Computed values

PBEsol ΔSCF on r2SCAN geometries run on monoclinic HfO2(010) between W(110) electrodes with 5.6 more O per nm², W atom (bonded to 1 O at 2.05 Å and 10 W at 2.64 to 3.14 Å; in the electrode's outer plane) in a stack (remark: atoms' shifts narrowly missed their lab check; one small model of the interface) finished: XPS binding energy of W 4f7/2 with respect to the Fermi level, calibrated to a single experimental line = 31.02 eV, EB(W 4f) − mean EB(W 4f, electrode interior) = -0.12 eV, W 4f core-level shift in the initial-state approximation, referenced to the mean line inside the electrode = -0.01 eV, final-state effect on the tungsten 4f binding energy relative to the average inside the electrode = -0.11 eV
PBEsol ΔSCF on r2SCAN+rVV10 geometries run on W(110) (clean surface), surface W atom (bonded to 10 W, and to N of the adsorbate; 0.1 Å above the adsorbate-free surface's top heavy atom; one of 2 alike) beside intact adsorbed SiMe2(NMe2)2, coverage = 0.88/nm2 (remark: its lab check passed, but had no case like this; at best metastable, as a reacted form is lower) finished: Fermi-referenced W 4f7/2 XPS binding energy calibrated to a single measured peak = 31.28 eV, W 4f7/2 binding energy shift relative to the substrate peak = -0.11 eV
RPBE ΔSCF on r2SCAN+rVV10 geometries run on adsorbate-free CoSi2(111) cut to expose an intact Si-Co-Si sandwich layer, W atom (in Cl2W; bonded to 2 Cl, and to 4 Si and 3 Co of the surface) of reacted WCl5 (split into Cl2W (on Co and Si), 2 × Cl (on Si) and Cl (on Co and Si)), coverage = 0.91/nm2 (remark: its lab check passed, but had no case like this; its calibration, in a metal, may not carry over; other products may be lower; less sure for a transition metal in a compound) finished: Fermi-referenced W 4f7/2 XPS binding energy calibrated to a single measured peak = 31.39 eV
PBEsol ΔSCF on r2SCAN+rVV10 geometries run on Co(0001) (clean surface), W atom (in C5O5W; bonded to 5 C, and to 3 Co of the surface) of reacted W(CO)6 (split into C5O5W (on Co) and CO (on Co)), coverage = 1.19/nm2 (remark: its lab check passed, but had no case like this; its calibration, in a metal, may not carry over; other products may be lower; less sure for a transition metal in a compound) finished: Fermi-referenced W 4f7/2 XPS binding energy calibrated to a single measured peak = 30.95 eV